Calculated properties

| Formula | Space group | Case | Theory | Result |
|---|---|---|---|---|
| IrTi4S8 | C2/m, #12 | 193Ir Mössbauer parameters | r²SCAN | electric quadrupole splitting at the iridium nucleus -0.64 mm/s; V_zz at the Ir nucleus -3.64 ×10²¹ V/m²; asymmetry parameter of the electric field gradient at Ir 0.95 |
| SnIrMg | P4/nmm, #129 | 193Ir Mössbauer parameters | r²SCAN | electric quadrupole splitting at the iridium nucleus 0.30 mm/s; V_zz at the Ir nucleus 1.94 ×10²¹ V/m²; asymmetry parameter of the electric field gradient at Ir 0.00 |
| AuPd3Sb | C2/c, #15 | 197Au Mössbauer parameters | r²SCAN | electric quadrupole splitting at the gold nucleus 0.47 mm/s; V_zz at the Au nucleus 4.37 ×10²¹ V/m²; asymmetry parameter of the electric field gradient at Au 0.20 |
| AuCu4Sc5 | P4/mmm, #123 | 197Au Mössbauer parameters | r²SCAN | electric quadrupole splitting at the gold nucleus -1.22 mm/s; V_zz at the Au nucleus -11.5 ×10²¹ V/m²; asymmetry parameter of the electric field gradient at Au 0.00 |
| Au2Ge2Bi | I4/mmm, #139 | 197Au Mössbauer parameters | r²SCAN | electric quadrupole splitting at the gold nucleus -1.48 mm/s; V_zz at the Au nucleus -14.0 ×10²¹ V/m²; asymmetry parameter of the electric field gradient at Au 0.00 |
| AuCuCoLa2 | Cmcm, #63 | 197Au Mössbauer parameters | r²SCAN | electric quadrupole splitting at the gold nucleus 2.75 mm/s; V_zz at the Au nucleus 24.7 ×10²¹ V/m²; asymmetry parameter of the electric field gradient at Au 0.54 |
| AlAgAu2 | P4/mmm, #123 | 197Au Mössbauer parameters | r²SCAN | electric quadrupole splitting at the gold nucleus 0.03 mm/s |
| Y2ScAu | Imm2 | 197Au Mössbauer spectrum | r²SCAN | electric quadrupole splitting at the gold nucleus -1.66 mm/s; V_zz at the Au nucleus -15.4 ×10²¹ V/m²; asymmetry parameter of the electric field gradient at Au 0.31 |
| Zn3Ir2La2 | C2/m, #12 | 193Ir Mössbauer parameters | r²SCAN | electric quadrupole splitting at the iridium nucleus 6.03 mm/s; V_zz at the Ir nucleus 36.5 ×10²¹ V/m²; asymmetry parameter of the electric field gradient at Ir 0.66 |
| AuK2Sb | Cmcm, #63 | 197Au Mössbauer parameters | r2SCAN+rVV10 | electric quadrupole splitting at the gold nucleus -5.06 mm/s; V_zz at the Au nucleus -47.7 ×10²¹ V/m²; asymmetry parameter of the electric field gradient at Au 0.06 |
| Au2PdMn | P4/mmm, #123 | 197Au Mössbauer parameters | r²SCAN | electric quadrupole splitting at the gold nucleus -1.21 mm/s; V_zz at the Au nucleus -11.4 ×10²¹ V/m²; asymmetry parameter of the electric field gradient at Au 0.00 |
| AuYCaSe3 | Cmcm, #63 | 197Au Mössbauer parameters | r²SCAN | electric quadrupole splitting at the gold nucleus 1.39 mm/s; V_zz at the Au nucleus 12.1 ×10²¹ V/m²; asymmetry parameter of the electric field gradient at Au 0.69 |
| IrRh | P4/mmm, #123 | 193Ir Mössbauer parameters | r²SCAN | electric quadrupole splitting at the iridium nucleus 0.27 mm/s; V_zz at the Ir nucleus 1.75 ×10²¹ V/m²; asymmetry parameter of the electric field gradient at Ir 0.00 |
| Au2Cu8Si | C2/m, #12 | 197Au Mössbauer parameters | r²SCAN | electric quadrupole splitting at the gold nucleus 0.36 mm/s; V_zz at the Au nucleus 2.93 ×10²¹ V/m²; asymmetry parameter of the electric field gradient at Au 0.99 |
| IrLa4S3 | Cmmm, #65 | 193Ir Mössbauer parameters | r2SCAN+rVV10 | electric quadrupole splitting at the iridium nucleus -5.33 mm/s; V_zz at the Ir nucleus -34.5 ×10²¹ V/m²; asymmetry parameter of the electric field gradient at Ir 0.12 |
| SnAuMg3 | Pmma, #51 | 197Au Mössbauer parameters | r²SCAN | electric quadrupole splitting at the gold nucleus 0.44 mm/s; V_zz at the Au nucleus 4.01 ×10²¹ V/m²; asymmetry parameter of the electric field gradient at Au 0.43 |
| AuCu3 | Pmmn, #59 | 197Au Mössbauer parameters | r²SCAN | electric quadrupole splitting at the gold nucleus 0.22 mm/s; V_zz at the Au nucleus 2.07 ×10²¹ V/m²; asymmetry parameter of the electric field gradient at Au 0.07 |
| AuPdIrLa2 | P4/nmm, #129 | 197Au Mössbauer parameters | r²SCAN | electric quadrupole splitting at the gold nucleus -2.75 mm/s; V_zz at the Au nucleus -26.0 ×10²¹ V/m²; asymmetry parameter of the electric field gradient at Au 0.00 |
| AuLa3Te2 | C2/m, #12 | 197Au Mössbauer parameters | r2SCAN+rVV10 | electric quadrupole splitting at the gold nucleus -0.68 mm/s; V_zz at the Au nucleus -6.29 ×10²¹ V/m²; asymmetry parameter of the electric field gradient at Au 0.29 |
| Ga4AuPd | P4/mmm, #123 | 197Au Mössbauer parameters | r²SCAN | electric quadrupole splitting at the gold nucleus -0.31 mm/s; V_zz at the Au nucleus -2.95 ×10²¹ V/m²; asymmetry parameter of the electric field gradient at Au 0.00 |
| In2AuRh | P4/mmm, #123 | 197Au Mössbauer parameters | r²SCAN | electric quadrupole splitting at the gold nucleus 0.52 mm/s; V_zz at the Au nucleus 4.89 ×10²¹ V/m²; asymmetry parameter of the electric field gradient at Au 0.00 |
| In6IrBa2 | P-3m1, #164 | 193Ir Mössbauer parameters | r²SCAN | electric quadrupole splitting at the iridium nucleus -0.23 mm/s; V_zz at the Ir nucleus -1.48 ×10²¹ V/m²; asymmetry parameter of the electric field gradient at Ir 0.00 |
| AlInAu2Ag2Li2 | P-4m2, #115 | 197Au Mössbauer parameters | r²SCAN | electric quadrupole splitting at the gold nucleus -0.22 mm/s; V_zz at the Au nucleus -1.96 ×10²¹ V/m²; asymmetry parameter of the electric field gradient at Au 0.64 |
| AuK3Se13 | P2/c, #13 | 197Au Mössbauer parameters | r2SCAN+rVV10 | electric quadrupole splitting at the gold nucleus 1.67 mm/s; V_zz at the Au nucleus 15.7 ×10²¹ V/m²; asymmetry parameter of the electric field gradient at Au 0.12 |
| Ir2SnSi | Pmmn | 193Ir Mössbauer spectrum | r²SCAN | electric quadrupole splitting at the iridium nucleus -3.43 mm/s; V_zz at the Ir nucleus -21.3 ×10²¹ V/m²; asymmetry parameter of the electric field gradient at Ir 0.51 |
| SnIrHf6 | R-3, #148 | 193Ir Mössbauer parameters | r²SCAN | electric quadrupole splitting at the iridium nucleus -1.81 mm/s; V_zz at the Ir nucleus -11.7 ×10²¹ V/m²; asymmetry parameter of the electric field gradient at Ir 0.00 |
| Zn2AuPd8 | C2/m, #12 | 197Au Mössbauer parameters | r²SCAN | electric quadrupole splitting at the gold nucleus 0.29 mm/s; V_zz at the Au nucleus 2.61 ×10²¹ V/m²; asymmetry parameter of the electric field gradient at Au 0.52 |
| IrLa4TeSe2 | P2/m, #10 | 193Ir Mössbauer parameters | r2SCAN+rVV10 | electric quadrupole splitting at the iridium nucleus -8.48 mm/s; V_zz at the Ir nucleus -54.5 ×10²¹ V/m²; asymmetry parameter of the electric field gradient at Ir 0.22 |
| Ga4AuIr3Ca2 | P-4m2, #115 | 197Au Mössbauer parameters | r²SCAN | electric quadrupole splitting at the gold nucleus 2.69 mm/s; V_zz at the Au nucleus 25.4 ×10²¹ V/m²; asymmetry parameter of the electric field gradient at Au 0.00 |
| SnIr2Mg | P4/mmm, #123 | 193Ir Mössbauer parameters | r²SCAN | electric quadrupole splitting at the iridium nucleus 2.85 mm/s; V_zz at the Ir nucleus 17.6 ×10²¹ V/m²; asymmetry parameter of the electric field gradient at Ir 0.54 |
| K4CoIr3S8 | R-3m | 193Ir Mössbauer spectrum | r²SCAN | electric quadrupole splitting at the iridium nucleus 1.64 mm/s; V_zz at the Ir nucleus 9.78 ×10²¹ V/m²; asymmetry parameter of the electric field gradient at Ir 0.74 |
| IrRh7Ni4 | P-1, #2 | 193Ir Mössbauer parameters | r²SCAN | electric quadrupole splitting at the iridium nucleus -0.63 mm/s; V_zz at the Ir nucleus -3.96 ×10²¹ V/m²; asymmetry parameter of the electric field gradient at Ir 0.48 |